{"compound": "SbB7N8", "space_group": "P-6m2, #187", "system": "with the lattice vectors of AlB7N8", "method": "PBE+D3(BJ)", "mean distance to the nearest neighbour [Å]": 1.507, "mean distance from the Sb site to its 3 nearest neighbours [Å]": 1.507}